PBEsol gives the band of the C-H stretch of CH2 bonded to C and three Ru (the higher in wavenumber of 2 such; one mode per cell) at the reacting site before the step Et* + H* → C2H6 (earlier: C2H6 dissociates at a bond to H) on clean Ru(0001) (slab model with a cell area of 1.0 nm²) (remark: not checked against measurements) an infrared intensity (per cell, field normal to the surface) of 1.2 km/mol.

optB88-vdW//r2SCAN+rVV10 gives the reaction RuCpEt(CO)2 → Ru(C5H5)Et(CO)* + CO (RuCpEt(CO)2 = dicarbonyl(cyclopentadienyl)(ethyl)ruthenium) on hydroxylated (-111) surface of monoclinic ZrO2, with 4.5 bridging OH groups per nm² (1.33 nm² periodic slab model) (remark: r2SCAN+rVV10 missed its lab check on barriers) an activation barrier (from the adsorbed state) of 1.85 eV and a transition-state energy (relative to the separated reactants) of 0.90 eV.

binary-encounter-Bethe (BEB) theory on Hartree-Fock orbitals with an ωB97M-V threshold gives gaseous SbO2F (name: fluorodioxoantimony) (remark: not checked against measurements) an electron-impact ionization rate coefficient (Maxwellian electrons, kT = 2 eV) of 4.4e-17 m³/s, an electron-impact ionization rate coefficient (Maxwellian electrons, kT = 3 eV) of 5.6e-16 m³/s, an electron-impact ionization rate coefficient (Maxwellian electrons, kT = 5 eV) of 5.1e-15 m³/s and an electron-impact ionization rate coefficient (Maxwellian electrons, kT = 10 eV) of 3.4e-14 m³/s.

HSE06//r2SCAN+rVV10 gives a single Al adatom on bare GaN(10-10) (remark: the same calculation in r2SCAN+rVV10 missed its lab check on barriers) a hopping diffusion barrier in the easiest direction of 0.321 eV.

harmonic transition-state theory on r2SCAN+rVV10//rev-vdW-DF2 gives the reaction CH3CH(CH3)NH2* → CH3CH(CH3)NH* + H* on Si-terminated CoSi2(111) (remark: the same calculation in rev-vdW-DF2 missed its lab check on barriers) a log10 of the forward rate constant in s⁻¹ (200 °C) of 4.6, a log10 of the forward rate constant in s⁻¹ (300 °C) of 6.1, a log10 of the forward rate constant in s⁻¹ (400 °C) of 7.1, a log10 of the backward rate constant in s⁻¹ (300 °C, per site at unit coverages) of 1.9 and a log10 of the reaction probability per collision from the gas (300 °C) of 0.0.

PBEsol gives wurtzite Al0.75Sc0.25N doped with 16.7% Y on the cation sites ((0001) monodomain film, in-plane biaxial strain -1%, a single quasi-random Al28Sc12Y8N48 configuration) (remark: the same calculation in r2SCAN+rVV10 missed its lab check) a piezoelectric constant d33,f of a clamped film (along its normal) of 12.89 pm/V.

HSE06-D3(BJ)//r2SCAN+rVV10 gives the reaction AsH3(g) → AsH2* + H* (dissociative adsorption) at the two atoms of one dimer (bare As and bare As) on pristine GaAs(001) c(4×4)β (central member of a block of dimers, supercell area 1.28 nm²) (remark: r2SCAN+rVV10 missed its lab check on barriers) an activation barrier (from the adsorbed state) of 1.76 eV, a transition-state energy (relative to the separated reactants) of 1.33 eV and an overall barrier (largest rise from any state to a later one) of 1.76 eV.

r2SCAN+rVV10 predicts that H2 adsorbed on amorphous Si3N4 with 4.3 NH2 and 4.3 NH per nm², carrying the product of RuO4 → RuO4* (with new covalent bonds) (1.16 nm² periodic slab model) (remark: one patch of a glass that a learned potential made; the precursor's own reaction is doubtful; the slab has a lower form) has a shortest distance from the molecule's H to the surface's O of 2.57 Å and a net Bader charge of the adsorbed molecule of 0.00 e.

PBEsol ΔSCF on HSE06 geometries gives a Si atom (bonded to 1 F at 1.58 Å and 3 O at 1.58 to 1.62 Å; bonded to the added F; 4.4 Å into the amorphous SiO2 from the interface) at an O vacancy with added F (charge 0; spin moment 1 μB; 3.8 Å into the amorphous SiO2 from the interface) in a stack of SiO2 on Si0.75Ge0.25(001) strained to Si (remark: atoms' shifts narrowly missed their lab check; one small model of the interface; the alloy is an ordered stand-in; the mean of any spin-split line; the frozen core made Si's shifts 12% too large in test molecules; includes this model's interface dipole) a core-level Si 2p binding-energy shift (relative to the mean line inside the Si0.75Ge0.25 without the defect) of 4.05 eV.

PBE0-D3(BJ)/SMD//B3LYP-D4 predicts that the aqueous cleavage of the Sn-O bond of Sn(CH3)(OH)2-OSn(OH)2CH3 (a cluster model of a tin-oxo resist) by H3PO4 (3 further explicit waters, etchant at 1 mol/L, a path on which the metal first binds the new group) (remark: this method missed its lab check; no saddle was found, so a constrained structure stands in for it; includes the metal's uptake of water; the metal may hold too few waters; forms with a further bridge, which can be much lower, were left out) has a Gibbs energy of the first transition state relative to the separated reactants (Sn-O forms, 25 °C) of -17.9 kJ/mol and a Gibbs energy of the third transition state relative to the separated reactants (Sn-O breaks, 25 °C) of -25.9 kJ/mol.

G₀W₀@r2SCAN + r2SCAN relaxation energies predicts that P on O's site in YAG (Y3Al5O12) (Ia-3d) (remark: an unsure finite-size correction; the host's gap may be too narrow; not converged with the cell's size; not checked against measurements) has a transition level above valence band (+5/+3) of 2.93 eV and a transition level above valence band (+3/+1) of 3.51 eV.

rev-vdW-DF2 gives the reaction NH* → H* + N* on Ni-terminated δ-Ni2Si(100) (axes b < a < c) (remark: not checked against measurements) a reaction energy (each species adsorbed separately) of 0.55 eV.